Computed values

rhombohedral molybdenum carbide MoC6 in R-3m, non-spin-polarized | r²SCAN | density ρ 5.07 g/cm³ | energy of cohesion 6.46 eV atom⁻¹ | electronic density of states at the Fermi level N(EF) 0.057 per eV per atom
ZnIn2Ga2O7 in P63mc | PBEsol | density ρ 6.51 g/cm³ | energy relative to the most stable decomposition products 31 meV atom⁻¹
hexagonal OsV2N6H6 in P6_3/mcm | r2SCAN+rVV10 | density ρ 5.62 g/cm³ | energy relative to the most stable decomposition products 54 meV atom⁻¹ | energy of cohesion 4.61 eV atom⁻¹
tetragonal tantalum vanadium oxide TaVO4 in I4_1md | r2SCAN+U | density ρ 7.38 g/cm³ | energy relative to the most stable decomposition products -46 meV atom⁻¹
Ti4Ta4C5N3 in R-3m | r²SCAN | density ρ 10.14 g/cm³ | energy of cohesion 7.63 eV atom⁻¹ | electronic density of states at the Fermi level N(EF) 0.331 per eV per atom
hexagonal intermetallic Tb3Al in P6_3/mmc | r²SCAN | density ρ 7.76 g/cm³ | electronic density of states at the Fermi level N(EF) 0.99 per eV per atom
orthorhombic radium gallium nitride Ra3GaN3 in Cmcm | r²SCAN | density ρ 7.90 g/cm³ | energy relative to the most stable decomposition products 75 meV atom⁻¹ | energy of cohesion 3.52 eV atom⁻¹
triclinic sodium molybdenum oxide NaMo2O4 in P-1 | r2SCAN+U | density ρ 4.87 g/cm³ | energy relative to the most stable decomposition products 89 meV atom⁻¹
rhombohedral terbium thorium selenide TbThSe2 in R-3m | PBEsol | density ρ 9.42 g/cm³ | electronic density of states at the Fermi level N(EF) 0.62 per eV per atom
tetragonal Nb2Si3As in P4/nmm | r²SCAN | density ρ 6.01 g/cm³ | energy of cohesion 5.46 eV atom⁻¹ | electronic density of states at the Fermi level N(EF) 0.298 per eV per atom
orthorhombic indium selenide In4Se3 in Pnnm | r²SCAN | density ρ 5.77 g/cm³ | energy relative to the most stable decomposition products 18 meV atom⁻¹ | energy of cohesion 3.02 eV atom⁻¹
trigonal tin bismuth antimonide SnBi2Sb2 in P3m1, non-spin-polarized | r2SCAN+rVV10 | density ρ 8.26 g/cm³ | energy of cohesion 2.81 eV atom⁻¹ | electronic density of states at the Fermi level N(EF) 0.303 per eV per atom
monoclinic Y2Si2O7 in Cm | r²SCAN | density ρ 3.81 g/cm³ | energy of cohesion 6.68 eV atom⁻¹ [experiment: Y2Si2O7 (keiviite, monoclinic, thortveitite group, C2/m): density 4.05 g/cm³]
Na16Al8Ta5Nb3O40 in P1 | r²SCAN | density ρ 4.63 g/cm³ | energy relative to the most stable decomposition products 22 meV atom⁻¹ | energy of cohesion 5.84 eV atom⁻¹
LiPdGa in P-3m1 | r²SCAN | density ρ 7.25 g/cm³ | energy relative to the most stable decomposition products -13 meV atom⁻¹ | energy of cohesion 3.46 eV atom⁻¹ | electronic density of states at the Fermi level N(EF) 0.29 per eV per atom
B1 ZrC | PBEsol | density ρ 6.74 g/cm³ | energy relative to the most stable decomposition products -57 meV atom⁻¹ | electronic density of states at the Fermi level N(EF) 0.15 per eV per atom [experiment: density 6.73 g/cm³ (cubic, 293 K)]
monoclinic Rb2SnSiTe4 in P2_1/c | r2SCAN+rVV10 | density ρ 4.60 g/cm³ | energy relative to the most stable decomposition products -1 meV atom⁻¹ | energy of cohesion 3.17 eV atom⁻¹
Al2CrO6 in P42/mnm, no spin | r²SCAN | density ρ 4.15 g/cm³ | energy of cohesion 5.50 eV atom⁻¹ | electronic density of states at the Fermi level N(EF) 0.10 per eV per atom
Be5Si3 in P63/mmc | PBEsol | density ρ 2.17 g/cm³ | energy relative to the most stable decomposition products 325 meV atom⁻¹ | electronic density of states at the Fermi level N(EF) 0.29 per eV per atom
triclinic Na6Cu3Ti2GeO12 in P-1 | r2SCAN+U | density ρ 4.49 g/cm³ | energy relative to the most stable decomposition products 41 meV atom⁻¹
orthorhombic VOF in Pnma | r2SCAN+U | density ρ 3.92 g/cm³ | energy relative to the most stable decomposition products 32 meV atom⁻¹ [experiment: VOF (rutile, P42/mnm): density 4.41 g/cm³ (X-ray density, X-ray cell)]
rhombohedral cadmium aluminum bismuth telluride CdAlBiTe in R3m | r2SCAN+rVV10 | density ρ 5.98 g/cm³ | energy relative to the most stable decomposition products 12 meV atom⁻¹ | energy of cohesion 2.78 eV atom⁻¹
delta-MoN in P63mc | r2SCAN+rVV10 | density ρ 9.15 g/cm³ | energy relative to the most stable decomposition products 22 meV atom⁻¹ | energy of cohesion 5.99 eV atom⁻¹ | electronic density of states at the Fermi level N(EF) 0.33 per eV per atom [experiment: MoN (hexagonal): density 9.18 g/cm³ (theoretical (full) density)]
tetragonal ZrNi2B2C in P4/nmm | r²SCAN | density ρ 6.62 g/cm³ | energy of cohesion 6.33 eV atom⁻¹ | electronic density of states at the Fermi level N(EF) 0.387 per eV per atom
rhombohedral PdAs2Se2 in R-3m | r2SCAN+rVV10 | density ρ 6.66 g/cm³ | energy relative to the most stable decomposition products 92 meV atom⁻¹ | energy of cohesion 3.38 eV atom⁻¹ | electronic density of states at the Fermi level N(EF) 0.37 per eV per atom
trigonal Bi4SiTe7 in P-3m1 | r2SCAN+rVV10 | density ρ 7.34 g/cm³ | energy relative to the most stable decomposition products 76 meV atom⁻¹ | energy of cohesion 2.88 eV atom⁻¹
triclinic NaB5N5(PF6) in P1 | r2SCAN+rVV10 | density ρ 2.32 g/cm³ | energy of cohesion 5.71 eV atom⁻¹
Sc2BC2 in I4/mmm | r²SCAN | density ρ 3.50 g/cm³ | energy relative to the most stable decomposition products -22 meV atom⁻¹ | energy of cohesion 6.59 eV atom⁻¹ | electronic density of states at the Fermi level N(EF) 0.35 per eV per atom
orthorhombic WONI in Pnma | r2SCAN+rVV10 | density ρ 6.94 g/cm³ | energy relative to the most stable decomposition products 118 meV atom⁻¹ | energy of cohesion 5.30 eV atom⁻¹
orthorhombic cesium magnesium mercury telluride Cs4Mg3Hg3Te8 in I222 | r2SCAN+rVV10 | density ρ 5.49 g/cm³ | energy of cohesion 2.64 eV atom⁻¹
tetragonal lead cadmium telluride PbCdTe2 in P-42_1m | r2SCAN+rVV10 | density ρ 7.13 g/cm³ | energy relative to the most stable decomposition products 105 meV atom⁻¹ | energy of cohesion 2.74 eV atom⁻¹
monoclinic rubidium scandium telluride Rb3ScTe3 in C2/m | r²SCAN | density ρ 3.51 g/cm³ | energy relative to the most stable decomposition products -13 meV atom⁻¹ | energy of cohesion 3.24 eV atom⁻¹